According to DFT-r2SCAN, a (1 1 0)-oriented orthorhombic SrZrO3 surface [Pnma, #62] has a surface energy γ of 1.26 J/m2. At the DFT-PBEsol level, the (01-13) surface of Ho2ScHfRe6Os2 [P3m1] shows a surface energy γ of 2.74 J/m2. At the DFT-r2SCAN level, a (2 1 1)-oriented PdPtIn2 surface [Fm-3m, #225] shows a surface energy γ of 0.98 J/m2. At the r2SCAN+rVV10 level, a (1 0 0)-oriented K2In(HF2)S2 surface [C2221, #20] (remark: may be polar) shows a surface energy γ of 1.30 J/m2.